Calculations on the O interstitial at SiO2/4H-SiC interfaces on the two polar faces (5.0 Å into the amorphous SiO2 from interface 2, the C face, (000-1), of 4H-SiC against SiO2, bonded to 2 Si at charge 0, bonded to 2 Si at charge -2, Fermi level at the VBM of 4H-SiC, against O2 molecules) with HSE (remark: one site in one model; not checked against measurements) yield a defect formation energy E_f for q = 0 of 1.38 eV.
With HSE06 on r2SCAN+rVV10 geometries, we obtain for Ge-substituted Hf0.75Zr0.25O2 (monoclinic, P21/c) with a Ge cation fraction of 3.12% (fully relaxed, single Hf23Zr8GeO64 SQS) (remark: not checked against measurements) a ΔE vs. Pca2_1 of -65.3 meV per formula unit.
Calculations on Si self-diffusion along the Σ5 (001) twist grain boundary in diamond-cubic Si (charge state q = 0) with DD-PBE0 (remark: not checked against measurements; not relaxed in its magnetic state) yield a minimum activation energy over directions, referenced to bulk diffusion of -0.88 eV.
With DD-PBE0 on HSE06 geometries, we obtain for a Ge–N defect pair (Ge_Ga–N_i) in GaN (charge +1, spin 1/2, about C1 symmetry, nucleus: Ge with 4 N at 1.80 to 1.88 Å, part of the defect, 2.66 Å from the atom with the most spin) (remark: the isotropic part lacks core polarization) an isotropic ⁷³Ge hyperfine constant of -20.5 MHz and a ⁷³Ge anisotropic hf coupling A_aniso (A∥ = A_iso + 2A_aniso) of -2.54 MHz.
With HSE, we obtain for a Ba–Ta defect pair (Ba_Hf–Ta_Hf) in m-HfO2 (lowest formation energy configuration for each q) (remark: the supercell may bias an open shell's anisotropy; not checked against measurements) a linear strain dependence of the formation energy under in-plane biaxial tension on (001), defect charge -2, Fermi level pinned at the valence band edge of -407 meV/% and a linear coefficient of E_f(ε) for uniaxial stress in the [100] direction, ε > 0 in tension, charge state -2, εF at the VBM of -188 meV/%.
With a mean-field microkinetic model on rev-vdW-DF2 (worse than guessing on published processes), we obtain for an ABC thermal ALD cycle for W on W(110) with A = W((CH3)3CN)2(N(CH3)2)2, B = O3 and C = H2 (doses: 10 Pa for 2 s then 100 Pa for 10 s then 100 Pa for 10 s, with 5 s purges) (remark: this model missed its lab check; the model has no sink for the precursor's carbon, so any that stays limits growth; saturation is unsure, as dense layers rebuild the surface; no growth of W, with solid W17O47 favoured; that may be false, as this functional puts deposition too far uphill) a net W atom uptake per ALD cycle at 100 °C of 0.00 atoms/nm², a net W atom uptake per ALD cycle at 200 °C of 0.00 atoms/nm² and a net W atom uptake per ALD cycle at 300 °C of 0.00 atoms/nm².
Calculations on the gas-phase dissociation Cu(nacnac)(OH2) → Cu(nacnac) + H2O (nacnac: N,N'-dimethyl-2,4-pentanediiminato) with B2GP-PLYP-D3(BJ)//ωB97X-D3(BJ) (remark: not checked against measurements) yield an energy required to break the bond at T = 0 K of 0.27 eV.
With rev-vdW-DF2, we obtain for the surface reaction C5H4(C2H5)* → cyclo[C(CHCH3)CHCHCHCH]* + H* on the (100) facet of Rh (remark: not checked against measurements) an energy of reaction with all species adsorbed separately of -0.44 eV.
Calculations on intact adsorbed dicobalt hexacarbonyl tert-butylacetylene on pristine (0001) facet of α-phase Al2O3 (adsorbed at an areal density of 0.73/nm²) with r2SCAN on r2SCAN+rVV10 geometries (remark: a bond of the surface opens) yield a change in vacuum level on adsorption (after minus before) of -0.65 eV.
Calculations on interstitial Sn in IrO2 [P42/mnm] with RPBE on r2SCAN geometries (remark: not checked against measurements; it pushes an atom of Ir off its site) yield a solution energy of Sn relative to bulk Sn of 4.34 eV.
Calculations on the band of the symmetric Ru-C stretch of CH3 bonded to three Ru (one mode per cell) at the reacting site before the step Me* → CH2* + H* (earlier: Me is adsorbed alone) on Ru(0001) (clean) (computational cell 1.0 nm² in area) with GGA-PBEsol (remark: such values missed their lab check in r2SCAN+rVV10) yield an ω_harm of 418 cm-1.
With rev-vdW-DF2, we obtain for the band of the O-H stretch of OH bonded to Ga and In (one mode per cell) at the reacting site before the step O-H* + ZnEt2 → O-ZnEt* + C2H6 on amorphous InGaZnO4 surface model (OH coverage = 6.9 nm⁻²) (computational cell 1.2 nm² in area) (remark: one small patch, and a learned potential made the glass) a mean length of the bonds involved in the stretch of 0.973 Å.
Calculations on thermal ALD of Ni on Ni(111) from Ni(tmeda)Cl2, then AlH3(N(CH3)3) (doses: 10 Pa for 2 s then 100 Pa for 10 s, with 5 s purges, tmeda: tetramethylethylenediamine) with a mean-field microkinetic model on RPBE//rev-vdW-DF2 (worse than guessing on published processes) (remark: this model missed its lab check; the model has no sink for the precursor's carbon, so any that stays limits growth; the precursor may be bound too weakly, as this method favours another spin; the cycles deposit an excess of the co-reactant's metal, off the film's composition, with solid AlN favoured; the co-reactant alone keeps depositing its own metal) yield a net Ni atom uptake per ALD cycle at 300 °C of 0.68 atoms/nm² and a net Ni atom uptake per ALD cycle at 400 °C of 7.8 atoms/nm².
Calculations on an adsorbed Ag monomer on Ti(0001) stretched biaxially by 3% with GGA-PBEsol (remark: the same calculation in r2SCAN+rVV10 missed its lab check on metal adatoms) yield an adatom adsorption energy, E_ads = E(slab+atom) − E(slab) − E(atom) of -3.242 eV.
With G0W0@ωB97X-D3(BJ)//ωB97X-D3(BJ), we obtain for gaseous Ir(hfac) (name: (hexafluoroacetylacetonato)iridium) (remark: not checked against measurements) an IE of occupied level 7, numbered from the top with degenerate levels merged of 13.2 eV, an IE of occupied level 8, numbered from the top with degenerate levels merged of 15.1 eV, an IE of occupied level 9, numbered from the top with degenerate levels merged of 15.5 eV, an IE of occupied level 10, numbered from the top with degenerate levels merged of 15.9 eV, an IE of occupied level 11, numbered from the top with degenerate levels merged of 16.1 eV and an IE of occupied level 12, numbered from the top with degenerate levels merged of 16.3 eV.
Calculations on a surface Ta atom (bonded to 10 Ta, and to 3 C of the adsorbate; 0.1 Å below the adsorbate-free surface's top heavy atom) beside reacted hexafluorobutadiene (split into 4 × F (on Ta) and C4F2 (on Ta)) on Ta(110) (clean surface) (adsorbed at an areal density of 0.81/nm²) with r2SCAN ΔSCF on r2SCAN+rVV10 geometries (remark: its lab check passed, but had no case like this; other products may be lower) yield a BE(Ta 4f7/2) relative to the Fermi edge with single-line experimental calibration of 21.95 eV, a XPS chemical shift of Ta 4f7/2 from the substrate component of 0.39 eV, a ΔBE_initial(Ta 4f7/2) vs. substrate peak of 0.33 eV and a core-hole screening contribution to the Ta 4f7/2 BE shift relative to the substrate signal of 0.06 eV.
Calculations on Ni replacing Ge (Ni_Ge) in rutile GeO2 (μ_tot(q = -1) = 1 μB, μ_tot(q = -2) = 2 μB) with DD-r2SCAN (remark: a lower electronic state was found; from an extrapolated curve; such barriers missed their lab check, and real ones can be far lower) yield an Eb,p (classical, CC diagram, q = -2 before capture) of 0.55 eV.
With rev-vdW-DF2, we obtain for an ordered monolayer of the carboxylic acid C12H24O3 (R-COOH → RCOO* + H*, R = 11-hydroxyundecyl, H* on a surface anion) on pristine (110) surface of rutile TiO2 (2-molecule cell, 5.23 molecules/nm²) (remark: sensitive to the slab's thickness; not every molecule is bonded to the surface; protons moved, so the layer isn't quite the equation's product) a number of tail bonds in the gauche conformation of 0 per cell, an average number of bonds formed with the substrate of 1 per molecule and an avg. bond length, adsorbate O to substrate Ti of 2.06 Å.
With binary-encounter-Bethe (BEB) theory on G0W0 levels//ωB97X-D3(BJ), we obtain for gaseous SnMe2I2 (name: diiododimethyltin) (remark: not checked against measurements) a total electron impact ionisation cross-section at 10 eV of 0.273 Å², a total electron impact ionisation cross-section at 12 eV of 2.32 Å², a total electron impact ionisation cross-section at 15 eV of 5.85 Å², a total electron impact ionisation cross-section at 20 eV of 11.3 Å², a total electron impact ionisation cross-section at 30 eV of 17.8 Å² and a total electron impact ionisation cross-section at 50 eV of 21.5 Å².
Calculations on Ga on Al's site next to a vacancy of Al in wurtzite AlN [P63mc] (net spin 3 μB at charge 0 and 2 μB at charge -1) with r²SCAN (remark: such energies were too low in their lab check) yield a vertical transition energy for radiative electron capture, initial charge state 0 of 2.93 eV, a vertical defect-to-conduction-band transition energy, initial charge -1 of 3.92 eV, a vertical emission energy for recombination of a valence band hole with the defect in charge state -1 of 0.99 eV and an E_abs for hole photoemission to the valence band from q = 0 (vertical) of 1.98 eV.
With HSE, we obtain for F on C's site in 3C-SiC [F-43m] (net spin 1 μB at charge +2 and 0 μB at charge +1) a mass-weighted atomic displacement between the relaxed +2 and +1 charge states of 4.38 amu^½ Å and a max. atomic displacement, +2/+1 of 0.71 Å.
Calculations on an O atom (bonded to 2 Ga and 1 Zn; 2.53 Å from the defect) at interstitial H (charge -1; as H on metal; nearest metals Zn at 1.7 Å, Ga at 1.7 Å, Ga at 2.6 Å, Ga at 2.6 Å and Ga at 3.3 Å) in amorphous Ga-Zn oxide (Ga:Zn = 5:1) with HSE06 on r2SCAN geometries (remark: such values missed their lab check; a learned potential made the glass; usually not the lowest form at this charge) yield a NQCC C_Q for ¹⁷O of 5.16 MHz.
Calculations on an O atom (bonded to 2 Ga and 1 Zn; to 3 Ga without the defect; 1.51 Å from the defect) at an O vacancy (charge +2; the missing O was bonded to 1 Ga and 2 Zn; nearest metals Zn at 1.8 Å, Ga at 1.9 Å, Zn at 2.2 Å, Ga at 3.1 Å and Zn at 3.4 Å) in amorphous gallium zinc oxide with an atomic Ga:Zn ratio of 1:2 with LAK on r2SCAN geometries (remark: such values missed their lab check; a learned potential made the glass; includes a lasting rearrangement of the glass) yield a NQCC C_Q for ¹⁷O of 5.52 MHz.
Calculations on a Sr–Ta defect pair (Sr_Zr–Ta_Zr) in baddeleyite (ZrO2) (charge -2, spin 1/2, about C1 symmetry, nucleus: Ta with 7 O at 1.95 to 2.27 Å, part of the defect and with the most spin) with DD-PBE0 on HSE06 geometries yield a net spin within the atom's Voronoi cell of 0.618 electrons.